Computed values

As measured, CaCuO2 (P4/mmm) has a band gap of 1.5 eV. Within optB86b-vdW, the calcium copper oxide CaCuO₂ (Cmmm) is found to have a calculated electronic band gap of 0.00 eV.
A (100) slab of Pb₅S₃SeTe (Imm2) (8.5-Å-thick slab) was studied in HISS+SOC, where its calculated electronic band gap equals 0.82 eV.